{"compound": "BInS2", "space_group": "R-3m", "method": "r2SCAN meta-GGA", "conduction-band effective mass [m_0]": 0.83}
{"compound": "rubidium scandium neptunium telluride (Rb3Sc2NpTe6)", "space_group": "C2/m", "method": "r2SCAN+rVV10", "conduction-band effective mass [m_0]": 0.72}
{"compound": "Cd2CoO4", "space_group": "P21/c", "method": "r2SCAN+U", "conduction-band effective mass [m_0]": 3.60}
{"compound": "CsRhTeO6", "space_group": "P312", "method": "r2SCAN meta-GGA", "conduction-band effective mass [m_0]": 14.00}
{"compound": "strontium aluminum osmium oxide (SrAlOsO6)", "space_group": "P312", "method": "r2SCAN meta-GGA", "conduction-band effective mass [m_0]": 8.00}
{"compound": "Na3Li3Al2F12", "space_group": "Ia-3d", "method": "r2SCAN meta-GGA", "conduction-band effective mass [m_0]": 0.62}
{"compound": "calcium zinc iridium oxide (CaZnIrO5)", "space_group": "C2/c", "method": "r2SCAN meta-GGA", "conduction-band effective mass [m_0]": 2.10}
{"compound": "Ba2CaWO6", "space_group": "C2/m", "method": "r2SCAN meta-GGA", "conduction-band effective mass [m_0]": 0.90}